First-principles data

formula  symmetry  system  method  result
orthorhombic YLaO3  -  electrons as charge carriers  r2SCAN + SOC  600 K Seebeck coefficient when doped to 1e+18 carriers per cubic centimeter -774 μV K⁻¹; 600 K Seebeck coefficient when doped to 1e+19 carriers per cubic centimeter -576 μV K⁻¹; 600 K Seebeck coefficient when doped to 1e+20 carriers per cubic centimeter -380 μV K⁻¹; 600 K Seebeck coefficient when doped to 1e+21 carriers per cubic centimeter -196 μV K⁻¹
PdBi2O4  P4/ncc, No. 130  electrons as charge carriers  HSE06 + SOC  900 K Seebeck coefficient when doped to 1e+18 carriers per cubic centimeter -655 μV K⁻¹; 900 K Seebeck coefficient when doped to 1e+19 carriers per cubic centimeter -459 μV K⁻¹; 900 K Seebeck coefficient when doped to 1e+20 carriers per cubic centimeter -265 μV K⁻¹; 900 K Seebeck coefficient when doped to 1e+21 carriers per cubic centimeter -93 μV K⁻¹
Ni4Zr2HfSb4  I-42m, No. 121  temp. 600 K  DFT (r2SCAN)  cubic anharmonic force as a percentage of the harmonic force at classical thermal displacements 18; percent of heat-carrying phonon scattering due to four-phonon processes 5; percentage of κ_lat carried by phonon coherences 6
ordered In0.25Al0.75As  P-43m, No. 215  temp. 300 K  DFT (r2SCAN)  median mean free path of heat-carrying phonons 280 nm; v_median of heat-carrying phonons 2.5 km/s; median lifetime of the phonons responsible for heat conduction 110 ps
B2 RhAl  Pm-3m  Al 2p3/2 core level  hybrid DFT (HSE06)  binding energy with respect to E_F 73.32 eV
stannite SnCdCu2S4  I-42m, No. 121  temp. 300 K  DFT (r2SCAN)  phononic part of the thermal conductivity for heat flow along the crystallographic a axis 6.5 W/(m·K); κ_L,b 6.5 W/(m·K); c-axis phonon thermal conductivity k_ph 5.2 W/(m·K)
PdYAs  Pnma, No. 62  hole carriers  HSE06 + SOC  900 K Seebeck coefficient when doped to 1e+18 carriers per cubic centimeter -10 μV K⁻¹; 900 K Seebeck coefficient when doped to 1e+19 carriers per cubic centimeter 0 μV K⁻¹; 900 K Seebeck coefficient when doped to 1e+20 carriers per cubic centimeter 60 μV K⁻¹
Er2SiO4Se  Pbcm, No. 57  -  DFT (r2SCAN)  wavenumber ν̃ of the most intense IR line 951 1/cm; maximum IR mode intensity 948 km/mol; total intensity of the IR-active modes 5934 km/mol; frequency of the highest polar LO mode 1007 1/cm
FeOF  P42/m  at 600 K  r2SCAN+U  lattice thermal conductivity along the a axis within a single 100 nm grain 2.7 W/(m·K); lattice thermal conductivity along the b axis within a single 100 nm grain 2.7 W/(m·K); lattice thermal conductivity along the c axis within a single 100 nm grain 5.0 W/(m·K)
Ba3Ta2VO9  P-3m1  -  r2SCAN+U  mean Ba on-site force constant 111 N/m; mean Ta on-site force constant 498 N/m; mean V on-site force constant 228 N/m; mean O on-site force constant 188 N/m
AlGaO3  Pna21, No. 33  -  hybrid DFT (HSE06)  clamped-ion dielectric permittivity ε(∞) 3.34; index of refraction 1.83; n_max − n_min 0.029; reflectance in the transparent region below the gap 0.086; optical polarizability 4.98 Å³ per formula unit
Ni2BaP4  Immm, No. 71  -  DFT (r2SCAN)  plasma energy ħω_p along a 3.1 eV; Drude plasma frequency along b 4.1 eV; ω_p (E ∥ c) 3.2 eV